Na$_3$GeTaSi$_3$O$_{12}$ (space group Ia$\bar{3}$, No. 206), element: Si | r2SCAN-L | average ²⁹Si chemical shielding σ$_{iso}$ 408 ppm | spread in silicon-29 nuclear shielding constants among sites 0 ppm